Simulation summary

compound  case  method  remark  interaction potential at an internuclear distance of 0.5 Å [eV]  interaction potential at an internuclear distance of 0.6 Å [eV]  interaction potential at an internuclear distance of 0.7 Å [eV]  interaction potential at an internuclear distance of 0.8 Å [eV]  interaction potential at an internuclear distance of 0.9 Å [eV]  interaction potential at an internuclear distance of 1 Å [eV]
isolated neutral Al–Ag atom pair  ΔE = E_pair − ΣE_atom, lowest electronic state identified  scalar-relativistic CCSD(T)  not checked against measurements  1157.8  660.6  403.0  256.2  162.7  101.4